Compound  Space group  Method  Work function [eV]
Ca$_4$MgPtSi$_2$(411) surface  I4/mcm, #140  DFT (r2SCAN)  3.0